Calculations on the neutral In vacancy in B2 InY (cell size N_atoms = 32) with DFT (LDA) yield a density of states within about 0.4 eV of the Fermi level of 0.660 states/eV per atom.